Computed values

HSE06 + spin-orbit coupling predicts that positive charge carriers (holes) in Hg<sub>2</sub>(H<sub>4</sub>TeO<sub>6</sub>)(H<sub>6</sub>TeO<sub>6</sub>)·2H<sub>2</sub>O [P-1, No. 2] has a thermoelectric power at 900 K and a carrier density of 1e+18 cm⁻³ of 750 μV/K, a thermoelectric power at 900 K and a carrier density of 1e+19 cm⁻³ of 552 μV/K, a thermoelectric power at 900 K and a carrier density of 1e+20 cm⁻³ of 353 μV/K and a thermoelectric power at 900 K and a carrier density of 1e+21 cm⁻³ of 150 μV/K.
r2SCAN + spin-orbit coupling predicts that n-type conduction in RbZn(HSeO<sub>3</sub>)<sub>2</sub>Br [P2/c, No. 13] has a thermoelectric power at 900 K and a carrier density of 1e+18 cm⁻³ of -720 μV/K, a thermoelectric power at 900 K and a carrier density of 1e+19 cm⁻³ of -522 μV/K, a thermoelectric power at 900 K and a carrier density of 1e+20 cm⁻³ of -328 μV/K and a thermoelectric power at 900 K and a carrier density of 1e+21 cm⁻³ of -152 μV/K.
HSE06 + spin-orbit coupling predicts that holes in IrAsSe [Pca21] has a thermoelectric power at 900 K and a carrier density of 1e+18 cm⁻³ of 747 μV/K, a thermoelectric power at 900 K and a carrier density of 1e+19 cm⁻³ of 549 μV/K, a thermoelectric power at 900 K and a carrier density of 1e+20 cm⁻³ of 352 μV/K and a thermoelectric power at 900 K and a carrier density of 1e+21 cm⁻³ of 166 μV/K.
HSE06 + spin-orbit coupling gives n-type conduction in Sr<sub>2</sub>P<sub>2</sub>Se<sub>6</sub> [P2<sub>1</sub>/c, No. 14] a thermoelectric power at 900 K and a carrier density of 1e+18 cm⁻³ of -743 μV/K, a thermoelectric power at 900 K and a carrier density of 1e+19 cm⁻³ of -545 μV/K, a thermoelectric power at 900 K and a carrier density of 1e+20 cm⁻³ of -347 μV/K and a thermoelectric power at 900 K and a carrier density of 1e+21 cm⁻³ of -152 μV/K.
HSE06 + spin-orbit coupling predicts that electrons in Mg2Ir5SiB2 [P4/mbm] has a thermoelectric power at 900 K and a carrier density of 1e+18 cm⁻³ of 10 μV/K, a thermoelectric power at 900 K and a carrier density of 1e+19 cm⁻³ of 10 μV/K, a thermoelectric power at 900 K and a carrier density of 1e+20 cm⁻³ of 10 μV/K and a thermoelectric power at 900 K and a carrier density of 1e+21 cm⁻³ of 14 μV/K.
r2SCAN + spin-orbit coupling predicts that electrons in 2H-WTe2 [P63/mmc] (remark: The undoped crystal's own electrons and holes change the coefficient by 10 μV/K or more up to 10¹⁹ per cm³ at 900 K, and the second set's often at heavier doping and lower temperature too. Those values hang on the gap, and on giving electrons and holes the same relaxation time. r2SCAN usually makes a gap too narrow. HSE06 gives these bands a gap of 0.98 eV) has a thermoelectric power at 900 K and a carrier density of 1e+18 cm⁻³ of -261 μV/K, a thermoelectric power at 900 K and a carrier density of 1e+19 cm⁻³ of -501 μV/K, a thermoelectric power at 900 K and a carrier density of 1e+20 cm⁻³ of -334 μV/K and a thermoelectric power at 900 K and a carrier density of 1e+21 cm⁻³ of -145 μV/K.
r2SCAN + spin-orbit coupling gives positive charge carriers (holes) in MgAl<sub>2</sub>S<sub>4</sub> (magnesium thioaluminate) [Pnma, No. 62] a thermoelectric power at 900 K and a carrier density of 1e+18 cm⁻³ of 797 μV/K, a thermoelectric power at 900 K and a carrier density of 1e+19 cm⁻³ of 599 μV/K, a thermoelectric power at 900 K and a carrier density of 1e+20 cm⁻³ of 401 μV/K and a thermoelectric power at 900 K and a carrier density of 1e+21 cm⁻³ of 205 μV/K.
HSE06 + spin-orbit coupling gives n-type conduction in ordered HgTe<sub>0.25</sub>Se<sub>0.5</sub>S<sub>0.25</sub> [I-42m, No. 121] a thermoelectric power at 900 K and a carrier density of 1e+18 cm⁻³ of -63 μV/K and a thermoelectric power at 900 K and a carrier density of 1e+19 cm⁻³ of -86 μV/K.
HSE06 + spin-orbit coupling predicts that electrons in AgInW2O8 [P2/c] has a thermoelectric power at 900 K and a carrier density of 1e+18 cm⁻³ of -815 μV/K, a thermoelectric power at 900 K and a carrier density of 1e+19 cm⁻³ of -616 μV/K, a thermoelectric power at 900 K and a carrier density of 1e+20 cm⁻³ of -418 μV/K and a thermoelectric power at 900 K and a carrier density of 1e+21 cm⁻³ of -218 μV/K.
HSE06 + spin-orbit coupling gives holes in La3SbO7 [Cmcm] a thermoelectric power at 900 K and a carrier density of 1e+18 cm⁻³ of 759 μV/K, a thermoelectric power at 900 K and a carrier density of 1e+19 cm⁻³ of 560 μV/K, a thermoelectric power at 900 K and a carrier density of 1e+20 cm⁻³ of 363 μV/K and a thermoelectric power at 900 K and a carrier density of 1e+21 cm⁻³ of 171 μV/K.
r2SCAN + spin-orbit coupling predicts that holes in MgHg4S5 [I-4m2] (remark: The undoped crystal's own electrons and holes change the coefficient by 10 μV/K or more up to 10¹⁹ per cm³ at 600 K and up to 10¹⁹ at 900 K, and the second set's often at heavier doping and lower temperature too. Those values, of which some even have their sign reversed, hang on the gap, and on giving electrons and holes the same relaxation time. r2SCAN usually makes a gap too narrow. HSE06 gives these bands a gap of 0.94 eV) has a thermoelectric power at 900 K and a carrier density of 1e+18 cm⁻³ of -160 μV/K, a thermoelectric power at 900 K and a carrier density of 1e+19 cm⁻³ of 118 μV/K, a thermoelectric power at 900 K and a carrier density of 1e+20 cm⁻³ of 302 μV/K and a thermoelectric power at 900 K and a carrier density of 1e+21 cm⁻³ of 136 μV/K.
r2SCAN + spin-orbit coupling predicts that positive charge carriers (holes) in ordered Zr<sub>0.75</sub>Ti<sub>0.25</sub>O<sub>2</sub> [I-42m, No. 121] has a thermoelectric power at 900 K and a carrier density of 1e+18 cm⁻³ of 852 μV/K, a thermoelectric power at 900 K and a carrier density of 1e+19 cm⁻³ of 654 μV/K, a thermoelectric power at 900 K and a carrier density of 1e+20 cm⁻³ of 456 μV/K and a thermoelectric power at 900 K and a carrier density of 1e+21 cm⁻³ of 259 μV/K.
r2SCAN + spin-orbit coupling predicts that positive charge carriers (holes) in C<sub>4</sub>H<sub>9</sub>NaO<sub>7</sub> [P-1, No. 2] (remark: The holes are so heavy that they may hop rather than move in bands, which the calculation assumes) has a thermoelectric power at 900 K and a carrier density of 1e+18 cm⁻³ of 904 μV/K, a thermoelectric power at 900 K and a carrier density of 1e+19 cm⁻³ of 706 μV/K, a thermoelectric power at 900 K and a carrier density of 1e+20 cm⁻³ of 508 μV/K and a thermoelectric power at 900 K and a carrier density of 1e+21 cm⁻³ of 312 μV/K.
HSE06 + spin-orbit coupling predicts that holes in CsS3 [P-1] has a thermoelectric power at 900 K and a carrier density of 1e+18 cm⁻³ of 723 μV/K, a thermoelectric power at 900 K and a carrier density of 1e+19 cm⁻³ of 524 μV/K, a thermoelectric power at 900 K and a carrier density of 1e+20 cm⁻³ of 326 μV/K and a thermoelectric power at 900 K and a carrier density of 1e+21 cm⁻³ of 130 μV/K.
HSE06 + spin-orbit coupling predicts that n-type conduction in CsCO<sub>2</sub>N<sub>5</sub> [C2/c, No. 15] (remark: The electrons are so heavy that they may hop rather than move in bands, which the calculation assumes) has a thermoelectric power at 900 K and a carrier density of 1e+18 cm⁻³ of -863 μV/K, a thermoelectric power at 900 K and a carrier density of 1e+19 cm⁻³ of -664 μV/K, a thermoelectric power at 900 K and a carrier density of 1e+20 cm⁻³ of -466 μV/K and a thermoelectric power at 900 K and a carrier density of 1e+21 cm⁻³ of -265 μV/K.
r2SCAN + spin-orbit coupling gives positive charge carriers (holes) in beta-calcium nitride (remark: The undoped crystal's own electrons and holes change the coefficient by 10 μV/K or more up to 10¹⁸ per cm³ at 900 K, and the second set's often at heavier doping and lower temperature too. Those values hang on the gap, and on giving electrons and holes the same relaxation time. r2SCAN usually makes a gap too narrow. HSE06 gives these bands a gap of 1.72 eV) a thermoelectric power at 900 K and a carrier density of 1e+18 cm⁻³ of 635 μV/K, a thermoelectric power at 900 K and a carrier density of 1e+19 cm⁻³ of 654 μV/K, a thermoelectric power at 900 K and a carrier density of 1e+20 cm⁻³ of 459 μV/K and a thermoelectric power at 900 K and a carrier density of 1e+21 cm⁻³ of 261 μV/K.